Ni2V4O9 in Cc was studied in r2SCAN+U, where its ΔE_f equals -2.14 eV atom⁻¹.